First-principles data

* AlGaNP (P3m1): SevenNet-0 (machine-learned potential) heat of formation -0.37 eV per atom
* Bi2Te3 (bismuth(III) telluride) (R-3m): PET-OMAD-S+D3(BJ) (machine-learned potential) heat of formation -0.22 eV per atom [observed: formation enthalpy = -77.4 kJ/mol (298 K)]
* SrCoO2 (P3121): LDA heat of formation -1.94 eV per atom
* InGaO3 (R32): PBEsol heat of formation -1.77 eV per atom
* Ti2PbCaO6 (I-42m): SevenNet-l3i5+D3(BJ) (machine-learned potential) heat of formation -2.78 eV per atom
* ordered Zn0.25Hg0.75S (P-43m): PBEsol (remark: doubtful) heat of formation -0.32 eV per atom
* HfSn3Ge2Si2O16 (C2): PBEsol heat of formation -2.20 eV per atom
* Cd3SSe2 (Immm): r2SCAN heat of formation -0.66 eV per atom
* Ti3ScN4 (R-3m): PBEsol heat of formation -2.00 eV per atom
* titania(B): vdW-DF-cx (remark: doubtful: it includes the strain energy of another functional's geometry) heat of formation -3.28 eV per atom [observed: TiO2 (rutile, P42/mnm): formation enthalpy = -945 kJ/mol (298 K)]
* FeCrTe2 (P-3m1): PBE (remark: doubtful: it includes the strain energy of another functional's geometry) heat of formation 0.17 eV per atom
* AuAg5Pt6 (I4/mmm): PBEsol heat of formation -0.01 eV per atom
* PtBi2 (platinum dibismuthide) (I4/mmm): PBEsol heat of formation -0.12 eV per atom
* ordered Mg0.5Zn0.5F2 (I4_1md): PBEsol+D3(BJ) (remark: doubtful: it includes the strain energy of another functional's geometry) heat of formation -2.90 eV per atom
* ScY3B8 (P6/mmm): MACE-MPA-0 (machine-learned potential) heat of formation -0.62 eV per atom
* Sn3ZrSe2S6 (C2/m): r2SCAN (remark: doubtful: it includes the strain energy of another functional's geometry) heat of formation -0.73 eV per atom
* TaSbNbVO10 (Pm): PBE heat of formation -2.08 eV per atom
* In3BN4 (P-43m): PET-OMAD-S (machine-learned potential) heat of formation -0.07 eV per atom
* HfTi2CN2 (Immm): PBEsol (remark: doubtful: it includes the strain energy of another functional's geometry) heat of formation -1.62 eV per atom
* PbCdMg10 (P-62m): MACE-MPA-0 (machine-learned potential) heat of formation -0.03 eV per atom
* FeMnBi2O6 (R3): PBEsol heat of formation -1.40 eV per atom
* TiGeSi (P2/c): PET-OMat-S (machine-learned potential) heat of formation -0.47 eV per atom
* ZrO2 (Pca21): PBE (remark: doubtful: it includes the strain energy of another functional's geometry) heat of formation -3.43 eV per atom [observed: ZrO2 (baddeleyite, P21/c): formation enthalpy = -1100.6 kJ/mol]
* Y3ICl2, isolated sheet: PBEsol heat of formation -1.39 eV per atom